Computed values

Q: What does GGA-PBEsol give for random substitution of molybdenum by silicon in moly disilicide (No. 139) (12.2 per 100 lattice sites, or 37% of the Mo sites) (remark: the lattice partly rebuilt itself on relaxing)?
A: The typical distance from Mo to the nearest Mo is 3.18 Å, the typical distance from Mo to the nearest Si is 2.55 Å and the typical distance from Si to the nearest Si is 2.47 Å.